DFT results

compound  symmetry  theory  result
Ti4MnBi2  I4/mcm  DFT (r2SCAN)  Ti 3d partial density of states at the Fermi level per eV per Ti atom 0.48; Mn 3d partial density of states at the Fermi level per eV per Mn atom 0.47; Bi 6s partial density of states at the Fermi level per eV per Bi atom 0.007; Bi 6p partial density of states at the Fermi level per eV per Bi atom 0.072
Ba4ClGe3NaS10  No. 173  r²SCAN+rVV10  effective mass of electrons 0.55 m0